Task: estimate the DFT (r2SCAN) result for Cu2Be3S4 [P-4m2].
Answer: crystal density 3.62 g cm⁻³, energy above the convex hull of competing phases 110 meV per atom and energy of cohesion 4.22 eV per atom

Task: estimate the r2SCAN+D4 result for Lu7Te8I5 [Cm].
Answer: crystal density 6.63 g cm⁻³ and energy above the convex hull of competing phases 19 meV per atom

Q: What does DFT (r2SCAN) give for Ni5Sb [C2/m]?
A: The crystal density is 9.68 g cm⁻³, the energy above the convex hull of competing phases is 62 meV per atom, the energy of cohesion is 4.32 eV per atom and the D(E_F) is 1.03 per eV per atom.

Task: estimate the DFT (r2SCAN) result for Sr3Cu2Fe2O5S2 [I4/mmm].
Answer: crystal density 5.32 g cm⁻³, energy above the convex hull of competing phases -18 meV per atom and energy of cohesion 5.01 eV per atom

Task: estimate the DFT (r2SCAN) result for ordered Sn0.6Ge0.4O2 [P4_2/mnm].
Answer: crystal density 6.69 g cm⁻³, energy above the convex hull of competing phases 41 meV per atom and energy of cohesion 4.87 eV per atom

Task: estimate the DFT (r2SCAN) result for CsCrO3F [P-1].
Answer: crystal density 3.59 g cm⁻³, energy above the convex hull of competing phases -12 meV per atom and energy of cohesion 4.48 eV per atom

Q: What does DFT (r2SCAN) give for LaTiOsO6 [P2/c]?
A: The crystal density is 6.52 g cm⁻³, the energy above the convex hull of competing phases is -3 meV per atom and the energy of cohesion is 6.40 eV per atom.

Task: estimate the DFT (r2SCAN) result for Pb2NiTeO6 [C2/m].
Answer: crystal density 9.12 g cm⁻³ and energy of cohesion 4.16 eV per atom

Task: estimate the r2SCAN+rVV10 result for U2ONS2 [P-4m2].
Answer: crystal density 9.86 g cm⁻³, energy above the convex hull of competing phases 6 meV per atom, energy of cohesion 6.59 eV per atom and D(E_F) 0.17 per eV per atom

Task: estimate the DFT (r2SCAN) result for CeIrSi [P2_13].
Answer: crystal density 9.38 g cm⁻³, energy above the convex hull of competing phases -5 meV per atom, energy of cohesion 6.30 eV per atom and D(E_F) 0.62 per eV per atom

Q: What does DFT (r2SCAN) give for EuGe2 [P-3m1]?
A: The crystal density is 6.91 g cm⁻³, the energy above the convex hull of competing phases is -17 meV per atom, the energy of cohesion is 3.92 eV per atom and the D(E_F) is 0.27 per eV per atom.
Experiment gives it a density of 6.67 g/cm³ (hexagonal, EuGe2 type, pycnometry).

Q: What does r2SCAN+D4 give for RhSCl [P-3m1]?
A: The crystal density is 5.02 g cm⁻³.

Q: What does DFT (r2SCAN) give for CaAuF7 [Imma]?
A: The crystal density is 3.90 g cm⁻³, the energy above the convex hull of competing phases is 12 meV per atom and the energy of cohesion is 3.36 eV per atom.

Task: estimate the r2SCAN+rVV10 result for CrTiO4 [Cmmm].
Answer: crystal density 4.57 g cm⁻³, energy above the convex hull of competing phases 51 meV per atom, energy of cohesion 6.10 eV per atom and D(E_F) 0.14 per eV per atom

Q: What does r2SCAN+rVV10 give for Tl3TiTe5 [P6_3/mcm]?
A: The crystal density is 7.68 g cm⁻³, the energy above the convex hull of competing phases is 61 meV per atom, the energy of cohesion is 3.12 eV per atom and the D(E_F) is 0.75 per eV per atom.

Task: estimate the DFT-PBE result for Nb5Rh2Pt [Pmm2].
Answer: crystal density 10.71 g cm⁻³, energy above the convex hull of competing phases 40 meV per atom, energy of cohesion 6.87 eV per atom and D(E_F) 1.03 per eV per atom

Q: What does DFT (r2SCAN) give for Ca2AlSbO6 [R-3]?
A: The crystal density is 4.88 g cm⁻³, the energy above the convex hull of competing phases is 13 meV per atom and the energy of cohesion is 5.52 eV per atom.

Task: estimate the r2SCAN+rVV10 result for PbBrF [P4/nmm].
Answer: crystal density 7.74 g cm⁻³, energy above the convex hull of competing phases -44 meV per atom and energy of cohesion 3.71 eV per atom

Q: What does DFT (r2SCAN) give for Ba2Fe3NiAs4 [P-1]?
A: The crystal density is 6.33 g cm⁻³, the energy above the convex hull of competing phases is 5 meV per atom, the energy of cohesion is 4.11 eV per atom and the D(E_F) is 0.45 per eV per atom.

Task: estimate the DFT (r2SCAN) result for BaS4O13 [C2/c].
Answer: crystal density 2.99 g cm⁻³, energy above the convex hull of competing phases -40 meV per atom and energy of cohesion 4.43 eV per atom

Task: estimate the DFT (r2SCAN) result for α-UO3 [P-3m1].
Answer: crystal density 9.29 g cm⁻³ and energy of cohesion 6.67 eV per atom
Measurements on UO3 (P-3m1) find a density of 7.3 g/cm³ (α, hexagonal).

Q: What does DFT (r2SCAN) give for LaOs4As12 [Im-3]?
A: The crystal density is 9.47 g cm⁻³, the energy above the convex hull of competing phases is -24 meV per atom, the energy of cohesion is 4.61 eV per atom and the D(E_F) is 0.53 per eV per atom.

Q: What does r2SCAN+rVV10 give for Ag2TcI6 [P-31m]?
A: The crystal density is 6.18 g cm⁻³, the energy above the convex hull of competing phases is 51 meV per atom and the energy of cohesion is 2.60 eV per atom.

Q: What does DFT (r2SCAN) give for YbZrO3 [R-3]?
A: The crystal density is 7.60 g cm⁻³, the energy above the convex hull of competing phases is 34 meV per atom and the energy of cohesion is 6.79 eV per atom.

Q: What does DFT (r2SCAN) give for CaYPt2 [P4/mmm]?
A: The crystal density is 10.20 g cm⁻³, the energy above the convex hull of competing phases is 25 meV per atom, the energy of cohesion is 5.54 eV per atom and the D(E_F) is 0.43 per eV per atom.

Q: What does r2SCAN+rVV10 give for CsInP2 [C2221]?
A: The crystal density is 4.25 g cm⁻³, the energy above the convex hull of competing phases is 27 meV per atom and the energy of cohesion is 3.11 eV per atom.

Task: estimate the DFT (r2SCAN) result for Li2MgTiO4 [P2_1/c].
Answer: crystal density 2.72 g cm⁻³ and energy of cohesion 5.45 eV per atom

Task: estimate the r2SCAN+rVV10 result for BaZn2Sb2 [I4/mmm].
Answer: crystal density 6.26 g cm⁻³, energy of cohesion 2.85 eV per atom and D(E_F) 0.059 per eV per atom

Q: What does r2SCAN+rVV10 give for RaSrAt4 [P2_1/m]?
A: The crystal density is 7.09 g cm⁻³ and the energy above the convex hull of competing phases is 19 meV per atom.

Q: What does r2SCAN+rVV10 give for CsPdCl3 [Pm-3m]?
A: The crystal density is 4.61 g cm⁻³, the energy above the convex hull of competing phases is -44 meV per atom and the energy of cohesion is 3.27 eV per atom.

Task: estimate the rev-vdW-DF2 result for Cs2AuH2 [P-3m1].
Answer: crystal density 4.23 g cm⁻³, energy above the convex hull of competing phases 57 meV per atom and D(E_F) 0.41 per eV per atom

Task: estimate the r2SCAN+rVV10 result for La3U2Sb4 [P6_3/mcm].
Answer: crystal density 8.47 g cm⁻³, energy above the convex hull of competing phases 183 meV per atom, energy of cohesion 4.96 eV per atom and D(E_F) 0.64 per eV per atom